First-principles data

With hybrid DFT (HSE06), we obtain for Ag2SnSiTe4 [P1] (remark: doubtful: it includes the strain energy of another functional's geometry) an E_form of -0.09 eV atom⁻¹.
In the lab, CdSe (α, P63mc) shows a formation enthalpy of -143.1 kJ/mol (298 K). With rev-vdW-DF2, we obtain for CdSe [Fm-3m] an E_form of -0.49 eV atom⁻¹.
Calculations on NaCaCoH6 [F-43m] with DFT (r2SCAN) yield an E_form of -0.49 eV atom⁻¹.
Calculations on Be2SnPbSb4 [I-4] with DFT (r2SCAN) yield an E_form of 0.01 eV atom⁻¹.
With DFT (r2SCAN), we obtain for MgZrNi2Sb2 [R3m] an E_form of -0.68 eV atom⁻¹.
Calculations on Sc6O6SeS2 [P-31m] with r²SCAN-L yield an E_form of -3.20 eV atom⁻¹.
With DFT-PBEsol, we obtain for NbIrGe [P-42m] an E_form of -0.37 eV atom⁻¹.
Calculations on CdBiP [C2] with DFT (LDA) yield an E_form of 0.08 eV atom⁻¹.
With OFR2, we obtain for NbMnPd6 [P4/mmm] an E_form of -0.40 eV atom⁻¹.
With SevenNet-l3i5+D3(BJ) (machine-learned potential), we obtain for Zr2Sn3S2Se8 [P3m1] an E_form of -0.79 eV atom⁻¹.
With SevenNet-l3i5+D3(BJ) (machine-learned potential), we obtain for C6H9BF3NO [P21/c] an E_form of -0.79 eV atom⁻¹.
With DFT-PBEsol, we obtain for HfGe [P63/mmc] an E_form of -0.52 eV atom⁻¹.
With PET-MAD-S 1.6 (machine-learned potential), we obtain for HgCu5 [Amm2] an E_form of 0.14 eV atom⁻¹.
With DFT (LDA), we obtain for Hf2WPt [P4/mmm] an E_form of -0.55 eV atom⁻¹.
With DFT (r2SCAN), we obtain for Y3InN [Pm-3m] (remark: doubtful) an E_form of -1.22 eV atom⁻¹.
With DFT (r2SCAN), we obtain for NbPtAl [P-62m] an E_form of -0.67 eV atom⁻¹.